Simulation summary

1T-palladium disulfide
functional: DFT-LDA
electronic density of states near the Fermi level (within about 0.2 eV): 0.334 states/eV per atom
mean carrier speed at the Fermi energy: 4.076 10⁵ m/s

cubic CuMoV2 in Fm-3m, cubic
functional: vdW-DF2
electronic density of states near the Fermi level (within about 0.2 eV): 1.372 states/eV per atom

tetragonal CuGa2Ru in P4/mmm, tetragonal, same cell size and shape as RuIrGa2
functional: HSE
electronic density of states near the Fermi level (within about 0.2 eV): 0.316 states/eV per atom
mean carrier speed at the Fermi energy: 7.851 10⁵ m/s

tetragonal AuBaMg in P4/nmm, tetragonal
functional: r²SCAN
electronic density of states near the Fermi level (within about 0.2 eV): 0.684 states/eV per atom
unscreened plasma energy averaged over polarisation directions: 4.059 eV
Drude plasma frequency for light polarized in the basal plane: 4.453 eV
c-axis Drude plasma frequency: 3.123 eV
product of resistivity and electron mean free path, averaged over directions: 16.20 10⁻¹⁶ Ω m²
ρλ figure of merit for basal-plane transport: 13.75 10⁻¹⁶ Ω m²

tetragonal F4Tl2V in I4/mmm, tetragonal
functional: DFT-LDA
electronic density of states near the Fermi level (within about 0.2 eV): 0.402 states/eV per atom
near-EF spin polarization: 80.59 %
largest local magnetic moment (spin contribution): 2.824 Bohr magnetons

WC-type tantalum arsenide
functional: SCAN
electronic density of states near the Fermi level (within about 0.2 eV): 0.140 states/eV per atom

monoclinic MoZr4 in C2/m, monoclinic, same cell size and shape as Ta4Mo
functional: r²SCAN+SOC
electronic density of states near the Fermi level (within about 0.2 eV): 1.063 states/eV per atom

orthorhombic Cd2Fe in Cmcm, orthorhombic, same cell size and shape as FeZn2
functional: GGA-PBEsol
electronic density of states near the Fermi level (within about 0.2 eV): 0.390 states/eV per atom
near-EF spin polarization: -18.82 %
largest local magnetic moment (spin contribution): 2.088 Bohr magnetons

tetragonal Cr2La2O3Se2 in I4/mmm, tetragonal
functional: r²SCAN+SOC
remark: not the ground state
electronic density of states near the Fermi level (within about 0.2 eV): 0.271 states/eV per atom
largest local magnetic moment (spin contribution): 3.719 Bohr magnetons
maximum magnitude of the site-projected orbital moment: 0.019 Bohr magnetons

Cu3Au-type Mn3Pt
functional: HSE
electronic density of states near the Fermi level (within about 0.2 eV): 0.394 states/eV per atom
near-EF spin polarization: -29.61 %
largest local magnetic moment (spin contribution): 4.365 Bohr magnetons
expt.: ordered moment 3 μB (cubic, for Mn, 77 K)

cubic CoMoTiV in F-43m, cubic
functional: GGA-PBEsol
electronic density of states near the Fermi level (within about 0.2 eV): 0.652 states/eV per atom
mean carrier speed at the Fermi energy: 2.476 10⁵ m/s
Voigt–Reuss–Hill shear modulus: 99.97 GPa
VRH Young's modulus: 259.9 GPa
elastic stiffness coefficient c11: 401.1 GPa
elastic stiffness coefficient c12: 124.2 GPa

B11 AuTi in P4/nmm, tetragonal, +2.4% [001] uniaxial strain
functional: r²SCAN
electronic density of states near the Fermi level (within about 0.2 eV): 0.494 states/eV per atom
mean carrier speed at the Fermi energy: 4.550 10⁵ m/s
strain energy: 3.321 meV atom⁻¹
stress along the uniaxial loading direction (positive for tension): 2.519 GPa

orthorhombic HfPd5 in Cmmm, orthorhombic
functional: rev-vdW-DF2
electronic density of states near the Fermi level (within about 0.2 eV): 0.452 states/eV per atom

cubic MnPbPd2 in Fm-3m, cubic, +2.4% (001) biaxial strain
functional: AM05
electronic density of states near the Fermi level (within about 0.2 eV): 0.517 states/eV per atom
mean carrier speed at the Fermi energy: 5.843 10⁵ m/s
near-EF spin polarization: -16.41 %
largest local magnetic moment (spin contribution): 3.873 Bohr magnetons
avg. in-plane stress (+ = tension): 1.091 GPa

orthorhombic BCRu4Sc2Si2 in Amm2, orthorhombic, same cell size and shape as Sc2Co4BCSi2
functional: HSE
electronic density of states near the Fermi level (within about 0.2 eV): 0.372 states/eV per atom

orthorhombic Ta5V in Cmmm, orthorhombic, +0.75% (010) biaxial strain
functional: HISS
electronic density of states near the Fermi level (within about 0.2 eV): 0.934 states/eV per atom
strain energy: 2.238 meV atom⁻¹
avg. in-plane stress (+ = tension): 2.328 GPa